Calculated properties

| crystal | case | theory | remark | result |
|---|---|---|---|---|
| clean TiN(100) surface | inhibitor layer of aniline (bound by aniline → C6H6N* + ½ H2), 1.78 nm² supercell | rev-vdW-DF2//r2SCAN+rVV10 | r2SCAN+rVV10 missed its lab check on layers' densities and losses; its electronic state is in doubt | saturation coverage θ_sat (filled until no sites remain or further molecules gain over 0.7 eV less than the first) 4.5 molecules per nm² |
| amorphous HfO2 with 6.7 OH/nm² | inhibitor layer of butanethiol (bound by BuSH + OH* → C4H9S* + H2O), 1.19 nm² supercell | HSE06-D3(BJ)//r2SCAN+rVV10 | r2SCAN+rVV10 missed its lab check on layers' densities and losses; one patch of a glass that a learned potential made | saturation coverage θ_sat (filled until no sites remain or further molecules gain over 0.6 eV less than the first) 3.3 molecules per nm² |